gaseous Co2(CO)8, name: dicobalt octacarbonyl
functional: binary-encounter-Bethe (BEB) theory on G0W0 levels//ωB97X-D3(BJ)
remark: not checked against measurements
total ionization cross section at an incident electron energy of 8 eV: 0.0245 Å²
total ionization cross section at an incident electron energy of 10 eV: 0.612 Å²
total ionization cross section at an incident electron energy of 12 eV: 1.60 Å²
total ionization cross section at an incident electron energy of 15 eV: 2.94 Å²
total ionization cross section at an incident electron energy of 20 eV: 7.79 Å²
total ionization cross section at an incident electron energy of 30 eV: 17.2 Å²

gaseous Cr(CO)4(NCMe), name: (acetonitrile)tetracarbonylchromium
functional: binary-encounter-Bethe (BEB) theory on Hartree-Fock orbitals with an ωB97M-V threshold
remark: not checked against measurements; its ionization threshold is unsure
total ionization cross section at an incident electron energy of 8 eV: 0.322 Å²
total ionization cross section at an incident electron energy of 10 eV: 1.09 Å²
total ionization cross section at an incident electron energy of 12 eV: 1.79 Å²
total ionization cross section at an incident electron energy of 15 eV: 2.69 Å²
total ionization cross section at an incident electron energy of 20 eV: 5.74 Å²
total ionization cross section at an incident electron energy of 30 eV: 12.1 Å²

gaseous TeMe(OSiMe3), name: methyl(trimethylsiloxo)tellurium
functional: binary-encounter-Bethe (BEB) theory on G0W0 levels//ωB97X-D3(BJ)
remark: not checked against measurements
total ionization cross section at an incident electron energy of 8 eV: 0.0695 Å²
total ionization cross section at an incident electron energy of 10 eV: 0.744 Å²
total ionization cross section at an incident electron energy of 12 eV: 1.83 Å²
total ionization cross section at an incident electron energy of 15 eV: 4.35 Å²
total ionization cross section at an incident electron energy of 20 eV: 9.86 Å²
total ionization cross section at an incident electron energy of 30 eV: 17.2 Å²

gaseous RhCp(NCMe), name: (acetonitrile)(cyclopentadienyl)rhodium
functional: binary-encounter-Bethe (BEB) theory on Hartree-Fock orbitals with an ωB97M-V threshold
remark: not checked against measurements
total ionization cross section at an incident electron energy of 8 eV: 0.100 Å²
total ionization cross section at an incident electron energy of 10 eV: 0.553 Å²
total ionization cross section at an incident electron energy of 12 eV: 1.49 Å²
total ionization cross section at an incident electron energy of 15 eV: 3.47 Å²
total ionization cross section at an incident electron energy of 20 eV: 7.79 Å²
total ionization cross section at an incident electron energy of 30 eV: 14.5 Å²

gaseous AlMe2(NMe3), name: dimethyl(trimethylamine)aluminium
functional: binary-encounter-Bethe (BEB) theory on G0W0 levels//ωB97X-D3(BJ)
remark: not checked against measurements
total ionization cross section at an incident electron energy of 8 eV: 0.786 Å²
total ionization cross section at an incident electron energy of 10 eV: 1.54 Å²
total ionization cross section at an incident electron energy of 12 eV: 2.53 Å²
total ionization cross section at an incident electron energy of 15 eV: 4.82 Å²
total ionization cross section at an incident electron energy of 20 eV: 9.67 Å²
total ionization cross section at an incident electron energy of 30 eV: 16.5 Å²

gaseous IrMe3, name: trimethyliridium
functional: binary-encounter-Bethe (BEB) theory on G0W0 levels//ωB97X-D3(BJ)
remark: not checked against measurements
total ionization cross section at an incident electron energy of 8 eV: 0.0579 Å²
total ionization cross section at an incident electron energy of 10 eV: 1.05 Å²
total ionization cross section at an incident electron energy of 12 eV: 2.17 Å²
total ionization cross section at an incident electron energy of 15 eV: 4.51 Å²
total ionization cross section at an incident electron energy of 20 eV: 8.80 Å²
total ionization cross section at an incident electron energy of 30 eV: 14.3 Å²

gaseous BaH2, name: barium dihydride
functional: binary-encounter-Bethe (BEB) theory on G0W0 levels//ωB97X-D3(BJ)
remark: not checked against measurements; too low, as an outer core shell is left out
total ionization cross section at an incident electron energy of 8 eV: 0.654 Å²
total ionization cross section at an incident electron energy of 10 eV: 2.64 Å²
total ionization cross section at an incident electron energy of 12 eV: 4.26 Å²
total ionization cross section at an incident electron energy of 15 eV: 5.96 Å²
total ionization cross section at an incident electron energy of 20 eV: 7.53 Å²
total ionization cross section at an incident electron energy of 30 eV: 8.51 Å²

gaseous Co(C2H4)2, name: bis(ethylene)cobalt
functional: binary-encounter-Bethe (BEB) theory on Hartree-Fock orbitals with an ωB97M-V threshold
remark: not checked against measurements; its ionization threshold is unsure; spin-contaminated
total ionization cross section at an incident electron energy of 8 eV: 0.167 Å²
total ionization cross section at an incident electron energy of 10 eV: 0.753 Å²
total ionization cross section at an incident electron energy of 12 eV: 1.46 Å²
total ionization cross section at an incident electron energy of 15 eV: 2.76 Å²
total ionization cross section at an incident electron energy of 20 eV: 5.39 Å²

gaseous Rh(EtCp)(C2H4), name: (ethylcyclopentadienyl)(ethylene)rhodium
functional: binary-encounter-Bethe (BEB) theory on G0W0 levels//ωB97X-D3(BJ)
remark: not checked against measurements
total ionization cross section at an incident electron energy of 8 eV: 0.348 Å²
total ionization cross section at an incident electron energy of 10 eV: 1.68 Å²
total ionization cross section at an incident electron energy of 12 eV: 3.54 Å²
total ionization cross section at an incident electron energy of 15 eV: 7.20 Å²
total ionization cross section at an incident electron energy of 20 eV: 14.0 Å²
total ionization cross section at an incident electron energy of 30 eV: 23.4 Å²

gaseous SnCp, name: (cyclopentadienyl)tin
functional: binary-encounter-Bethe (BEB) theory on G0W0 levels//ωB97X-D3(BJ)
remark: not checked against measurements
total ionization cross section at an incident electron energy of 8 eV: 0.808 Å²
total ionization cross section at an incident electron energy of 10 eV: 1.95 Å²
total ionization cross section at an incident electron energy of 12 eV: 3.37 Å²
total ionization cross section at an incident electron energy of 15 eV: 5.69 Å²
total ionization cross section at an incident electron energy of 20 eV: 9.46 Å²
total ionization cross section at an incident electron energy of 30 eV: 14.3 Å²

gaseous Sn(iPr)(NMe2)3, name: tris(dimethylamido)(isopropyl)tin
functional: binary-encounter-Bethe (BEB) theory on G0W0 levels//ωB97X-D3(BJ)
remark: not checked against measurements
total ionization cross section at an incident electron energy of 8 eV: 0.0675 Å²
total ionization cross section at an incident electron energy of 10 eV: 1.10 Å²
total ionization cross section at an incident electron energy of 12 eV: 2.60 Å²
total ionization cross section at an incident electron energy of 15 eV: 6.37 Å²
total ionization cross section at an incident electron energy of 20 eV: 15.3 Å²
total ionization cross section at an incident electron energy of 30 eV: 28.0 Å²

gaseous Rh(allyl)(CO)2, name: (allyl)dicarbonylrhodium
functional: binary-encounter-Bethe (BEB) theory on G0W0 levels//ωB97X-D3(BJ)
remark: not checked against measurements
total ionization cross section at an incident electron energy of 8 eV: 0.00819 Å²
total ionization cross section at an incident electron energy of 10 eV: 0.639 Å²
total ionization cross section at an incident electron energy of 12 eV: 1.83 Å²
total ionization cross section at an incident electron energy of 15 eV: 3.78 Å²
total ionization cross section at an incident electron energy of 20 eV: 7.90 Å²
total ionization cross section at an incident electron energy of 30 eV: 14.2 Å²